Simulation summary

A bromine-on-sulfur substitution in Zr3N2S [P63/mmc] (site fraction 1/6) was studied in rMS-RPBEl, where its mean density of states in a window of roughly ±0.4 eV centred on EF equals 0.295 states/eV per atom.
Within SG4, a neutral tungsten vacancy (site 2 of 3) in Al2W3Ti3C4 [P3m1] (48 atoms per supercell) is found to have a mean density of states in a window of roughly ±0.4 eV centred on EF of 0.416 states/eV per atom.
La4CaSe5 [I4/m] was studied in GGA-PBEsol, where its mean density of states in a window of roughly ±0.4 eV centred on EF equals 0.512 states/eV per atom.
A neutral platinum vacancy in PtVHf2N [P4/mmm] (30 atoms per supercell) was studied in r²SCAN (remark: doubtful: two programs disagree under PBEsol), where its mean density of states in a window of roughly ±0.4 eV centred on EF equals 0.475 states/eV per atom and its largest local magnetic moment (spin contribution) equals 1.293 Bohr magnetons.
Ru substituting for Ir in IrAl6Si2 [P31m] (1 in 6) was studied in GGA-PBEsol (remark: doubtful), where its mean density of states in a window of roughly ±0.4 eV centred on EF equals 0.270 states/eV per atom.
Within LAK, PdPtMgGe [F-43m] is found to have a mean density of states in a window of roughly ±0.4 eV centred on EF of 0.422 states/eV per atom.
Within HSE, BaGa2Si2 [Cmcm] is found to have a mean density of states in a window of roughly ±0.4 eV centred on EF of 0.125 states/eV per atom.
Within MS1, L12-ordered CuAu3 is found to have a mean density of states in a window of roughly ±0.4 eV centred on EF of 0.285 states/eV per atom.